Calculated properties

SrPdPtAs2 in P4/nmm, (110) surface, 8.9 Å film by PBEsol -> density of states within about 0.2 eV of the Fermi level 0.450 states/eV per atom
(110)-oriented AlGaTaSc surface in Pmm2, 4.7-Å-thick slab by PBEsol -> density of states within about 0.2 eV of the Fermi level 0.999 states/eV per atom
ScCd3, (0001) film, about 10 Å thick, with Mg for the outermost Cd by PBEsol (remark: doubtful) -> density of states within about 0.2 eV of the Fermi level 0.746 states/eV per atom
(110)-oriented Ni4MoV surface in C2/m, 4.9-Å-thick slab by r²SCAN -> density of states within about 0.2 eV of the Fermi level 1.333 states/eV per atom
(11-20)-oriented NiPtTe2 surface in R3m, 7.8-Å-thick slab by PBE -> density of states within about 0.2 eV of the Fermi level 0.647 states/eV per atom
Zr6CN5 in C2/m, (100) surface, 14.5 Å film by LDA -> density of states within about 0.2 eV of the Fermi level 0.378 states/eV per atom
(10-10)-oriented hexagonal close-packed magnesium metal surface, 5.5-Å-thick slab by LDA (VWN) -> density of states within about 0.2 eV of the Fermi level 0.515 states/eV per atom
alpha-TiO in C2/m, (100) surface, 7.9 Å film by PBEsol -> density of states within about 0.2 eV of the Fermi level 0.696 states/eV per atom
SnNi2Li in Fm-3m by PBEsol -> density of states within about 0.2 eV of the Fermi level 0.636 states/eV per atom, mean Fermi velocity 5.214 10⁵ m/s
titanium monosilicide (TiSi) in Cmmm, (010) facet, 10.3-Å-thick slab by r²SCAN+rVV10 -> density of states within about 0.2 eV of the Fermi level 0.679 states/eV per atom
(100)-oriented Ni2Co2Fe surface in C2/m, 7.1-Å-thick slab by PBEsol -> density of states within about 0.2 eV of the Fermi level 1.181 states/eV per atom, spin polarisation near the Fermi level -70.77 %, largest spin moment on one atom 2.644 μB
(010)-oriented ZrHfSi2 surface in P21/m, 3.8-Å-thick slab by PBE -> density of states within about 0.2 eV of the Fermi level 0.631 states/eV per atom